Simulation summary

Compound & Case & Method & Shortest bond from adsorbate O to surface W [Å] \\
\hline
acetone adsorbed on W(110), with half a layer of O in threefold hollows (2×1) & molecularly adsorbed at 0.88 per nm² & vdW-DF2 & 2.28 \\